DFT results

Crystal; Case; Functional; Remark; C_Q(¹⁷O) [MHz]
low-density amorphous structure of InGaZnO₄ at 5.24 grams per cubic centimetre; O atom (bonded to 2 In and 1 Ga at 1.82 to 2.29 Å), defect-free, melt-quenched sample 3; HSE06 on r2SCAN geometries; "such values missed their lab check; a learned potential made the glass"; 4.54